DFT results

formula & symmetry & theory & electron effective mass [m0] \\
\hline
Li3CuAl2O6 & C2/m & r²SCAN & 6.10 \\
CuF6PdTl2 & I4/mmm & r²SCAN & 1.70 \\
CuNa4O3 & Cc & r²SCAN & 6.60 \\
C12H14Cl2N2Sn & P21/c & r²SCAN+rVV10 & 5.70 \\